| formula | case | method | remark | segregation energy from a substitutional site in bulk Si (negative if bound) [eV] |
|---|---|---|---|---|
| As substituting for Si at the Σ7 (321)[-111] symmetric tilt grain boundary in diamond-cubic Si | substituting on the most compressed Si site, charge +1, one solute atom per 1.66 nm² | r2SCAN | not checked against measurements; no finite-size charge correction | -0.13 |